compound	symmetry	system	lab value	theory	remark	result
YPd2Al3	P6/mmm	-	-	isotropic Eliashberg theory in PBEsol	-	T_c (isotropic Migdal–Eliashberg) 0.4 K
KAcO2	R-3m	-	-	r2SCAN	-	maximum zone-center phonon frequency without the nonanalytic correction 396 cm⁻¹; frequency of the most intense Raman mode in the 120–400 cm⁻¹ range 275 cm⁻¹; dS/dΩ of the strongest Raman line within 120–400 cm⁻¹ 132.0 10⁻⁹ per cm and steradian; total Raman efficiency S_tot in the 120–400 cm⁻¹ window without LO lines 135.3 10⁻⁹ per cm and steradian; integrated intensity of the strongest Raman peak between 120 and 400 cm⁻¹ relative to the whole spectrum 98 %
PtGeS	Pca21	temperature: 300	-	Boltzmann equation in r²SCAN	-	orientationally averaged κ_lat at 300 K from r2SCAN 22.7 W/(m·K); lattice thermal conductivity along the least conductive direction at 300 K (BTE, r2SCAN) 19.14 W/(m·K); κ_L,max/κ_L,min at 300 K (r2SCAN, BTE) 1.34; average relative linewidth ⟨Γ/ω⟩ at 300 K from the r2SCAN phonon Boltzmann equation 0.3 %; r2SCAN BTE coherent share of κ_lat at 300 K 0.0 %
Na3LuO2F2	R-3m	-	-	r2SCAN	-	magnetic moment 0.00 μB/atom
HgBr2	R-3m	-	HgBr2 (Cmc21): band gap = 3.6 eV	HSE06	-	calculated band gap 3.25 eV
YCuSi	P63/mmc	-	-	PBEsol	-	D_calc 5.55 g cm⁻³; Fermi-level density of states 0.44 per eV per atom
Rh4Cd3Sn	Im-3m	-	-	linear response in PBEsol	-	dimensionless e-ph coupling constant 0.10
K2O2	P63/mmc	-	K2O2 (Cmce): density = 2.4 g/cm³	r²SCAN+rVV10	-	D_calc 2.68 g cm⁻³; energy relative to the most stable decomposition products 47 meV per atom; E_coh per atom 3.07 eV/atom
SrPb2Cl6	P-62m	-	-	vdW-DF-cx	-	formation enthalpy -1.76 eV/atom
Tc2RuC	P-6m2	-	-	r2SCAN	-	magnetic moment 0.00 μB/atom
Cs2SbCl6	I41/amd	-	-	a calculation of effective masses (r²SCAN on HSE06's structure, without spin-orbit coupling)	-	m_h* along the lightest direction 1.87 m0; hole effective mass in the heaviest direction 4.48 m0; splitting between the top two valence bands at the VBM 0.53 eV; smallest splitting between the lowest and next conduction bands near the conduction band minimum 0.00 eV; minimum splitting between the top two valence bands near the VBM 0.15 eV; magnitude of the exchange splitting of the conduction band edge 0.00 eV
Li2TiS3	Imm2	-	-	GW (G0W0@r²SCAN)	-	calculated band gap 2.03 eV
SrMgAl2	Cmcm	-	-	r2SCAN	-	formation enthalpy -0.20 eV/atom
Tl2PdCl6	Fm-3m	-	-	HSE06	-	calculated band gap 1.71 eV
anti-NiAs-type MoH	-	-	-	linear response in PBEsol	-	dimensionless e-ph coupling constant 0.49
delafossite CuAlO2	R-3m	-	-	r²SCAN+rVV10 with independent particles and HSE06's gap, where absorption reaches 1 per μm	by direct transitions alone, 0.45 eV above the indirect gap	photon energy at which the absorption coefficient reaches 1 μm⁻¹ 3.97 eV